{"formula": "Co13Fe4Nd2 (10-11)", "sg": "R3m, rhombohedral", "xc": "r²SCAN", "γ_surf [J m⁻²]": 1.80}
{"formula": "HfTi2AlN", "sg": "Cmcm", "case": "(130) surface", "xc": "r²SCAN", "γ_surf [J m⁻²]": 2.06}
{"formula": "AlPt4Ge3 (1 1 -1)", "sg": "Pm, monoclinic", "xc": "r²SCAN", "γ_surf [J m⁻²]": 1.36}
{"formula": "CaPt2AlSi", "sg": "P4/nmm", "case": "(102) surface", "xc": "r²SCAN", "γ_surf [J m⁻²]": 1.20}
{"formula": "Ca5Ni17Ge8", "sg": "Amm2", "case": "(010) surface, no spin", "xc": "r²SCAN", "γ_surf [J m⁻²]": 1.40}
{"formula": "Mn3Ca8N8 (0 1 0)", "sg": "C2/m, monoclinic", "xc": "r²SCAN", "γ_surf [J m⁻²]": 0.83}
{"formula": "AuPd (02-21)", "sg": "R-3m, rhombohedral", "xc": "RPBE", "γ_surf [J m⁻²]": 0.94}
{"formula": "Co3Nb2Ge (10-11)", "sg": "P6_3/mmc, hexagonal", "xc": "r²SCAN", "γ_surf [J m⁻²]": 2.55}
{"formula": "Zn4Hg4Mg7GeS16 (0 0 1)", "sg": "I-4, tetragonal", "xc": "r²SCAN", "γ_surf [J m⁻²]": 0.50}
{"formula": "Bi2Cs3Cl6F3 (10-10)", "sg": "P-3m1, trigonal", "xc": "r²SCAN", "γ_surf [J m⁻²]": 0.15}
{"formula": "Ce3Ag4Sn4", "sg": "Immm", "case": "(110) surface", "xc": "r²SCAN", "γ_surf [J m⁻²]": 1.03}
{"formula": "Cd11Hg12BaO24 (3 3 -2)", "sg": "C2/m, monoclinic", "xc": "r²SCAN", "γ_surf [J m⁻²]": 0.38}
{"formula": "Ga2Sr3O6 (1 1 1)", "sg": "P1, triclinic", "xc": "r2SCAN+rVV10", "γ_surf [J m⁻²]": 1.14}
{"formula": "SnCdCu2Te2S2 (0 1 0)", "sg": "Fmm2, orthorhombic", "xc": "r2SCAN+rVV10", "γ_surf [J m⁻²]": 0.43}
{"formula": "CoNbB2 (1 0 2)", "sg": "Pnma, orthorhombic", "case": "nonmagnetic calculation", "xc": "GGA-PBEsol", "γ_surf [J m⁻²]": 3.56}
{"formula": "MgGeBr4 (1 0 0)", "sg": "P2/m, monoclinic", "xc": "r2SCAN+rVV10", "γ_surf [J m⁻²]": 0.20}
{"formula": "BiPbTl2 (1 0 2)", "sg": "P4/mmm, tetragonal", "xc": "r²SCAN", "γ_surf [J m⁻²]": 0.25}
{"formula": "MgTiAu2", "sg": "Fm-3m", "case": "(211) surface", "xc": "r²SCAN", "γ_surf [J m⁻²]": 1.35}
{"formula": "SnHgCuAgTe4 (1 2 3)", "sg": "I-4, tetragonal", "xc": "r2SCAN+rVV10", "γ_surf [J m⁻²]": 0.45}
{"formula": "Sb5Se5S2 (0 0 1)", "sg": "C2/m, monoclinic", "xc": "r²SCAN", "γ_surf [J m⁻²]": 0.10}
{"formula": "SnNiLiO4 (1 1 0)", "sg": "Imma, orthorhombic", "xc": "r²SCAN", "γ_surf [J m⁻²]": 0.99}
{"formula": "Fe9Ti2Er (0001)", "sg": "R-3m, rhombohedral", "xc": "r²SCAN", "γ_surf [J m⁻²]": 2.29}
{"formula": "Pd3NbTa2 (1 0 1)", "sg": "Pmma, orthorhombic", "xc": "r²SCAN", "γ_surf [J m⁻²]": 2.22}
{"formula": "Cu3GeS4 (1 0 1)", "sg": "I-42m, tetragonal", "xc": "r²SCAN", "γ_surf [J m⁻²]": 0.58}